{"formula": "Y6Bi17FeO36", "sg": "P1, triclinic", "xc": "HSE06 hybrid DFT", "calculated minimum direct band gap [eV]": 3.29}
{"formula": "cubic BaTiO3", "sg": "Pm-3m", "experiment": "band gap = 3.41 eV (thermal gap from high-temperature equilibrium conductivity (above 600 C), conductivity minimum vs PO2)", "xc": "HSE06 hybrid DFT", "calculated minimum direct band gap [eV]": 3.32, "calculated SOC-corrected band gap [eV]": 3.23}
{"formula": "AgCuGeSe3", "sg": "Cc, monoclinic", "xc": "HSE06 hybrid DFT", "calculated minimum direct band gap [eV]": 0.57, "density [g/cm^3]": 5.59, "E_hull (compound itself excluded from the hull) [meV per atom]": 10}
{"formula": "CuSbS", "sg": "Pnma", "xc": "HSE06 hybrid DFT", "calculated minimum direct band gap [eV]": 0.65, "calculated SOC-corrected band gap [eV]": 0.58}
{"formula": "olivine-type NaErGeO4", "xc": "HSE06 hybrid DFT", "remark": "4f levels left out", "calculated minimum direct band gap [eV]": 5.66}
{"formula": "MgCdS2", "sg": "I-42d", "xc": "r2SCAN+rVV10", "calculated minimum direct band gap [eV]": 2.69}
{"formula": "CuPt2S4", "sg": "P2/m, monoclinic", "xc": "HSE06 hybrid DFT", "calculated minimum direct band gap [eV]": 1.35, "calculated SOC-corrected band gap [eV]": 0.98}
{"formula": "PrZrO2N", "sg": "P21/c, monoclinic", "xc": "HSE06 hybrid DFT", "remark": "4f levels left out", "calculated minimum direct band gap [eV]": 3.18}